First-principles data

formula  system  functional  remark  result
an isolated pair of neutral N and Pb atoms  lowest electronic state found, relative to the separate atoms  scalar-relativistic r²SCAN  not checked against measurements  interaction energy (0.5 Å apart) 926.1 eV; interaction energy (0.6 Å apart) 519.4 eV; interaction energy (0.7 Å apart) 303.0 eV
an isolated pair of neutral V and Xe atoms  lowest electronic state found, relative to the separate atoms  scalar-relativistic ωB97M-V  not checked against measurements  interaction energy (1.3 Å apart) 56.37 eV; interaction energy (1.4 Å apart) 39.15 eV; interaction energy (1.5 Å apart) 27.35 eV; interaction energy (1.6 Å apart) 19.09 eV; interaction energy (1.8 Å apart) 9.112 eV; interaction energy (2 Å apart) 4.270 eV